Calculated properties

Within DD-PBE0 on HSE06 geometries, Ir_Zr in monoclinic zirconium(IV) oxide (P2₁/c) (charge +1, spin 1, about C1 symmetry, nucleus: Zr with 7 O at 2.04 to 2.27 Å, 3.21 Å from the atom with the most spin) (remark: not checked against measurements; the ground state is unsure) is found to have a ⁹¹Zr quadrupole coupling constant C_Q of 26.5 MHz.